DFT results

PBE+D3(BJ) predicts that a bromine-for-sulfur substitution in Hf2 S1 Se2 Te1 [No. 156] (+1.2% biaxial strain in the (0001) plane (indexed on the ordered cell), 1 in 4) has an a of 3.755 Å, a length of lattice vector c of 12.38 Å, an average of the 3 shortest interatomic distances from the doping site of 2.808 Å and a relative change in mean atomic volume of 0.956 %.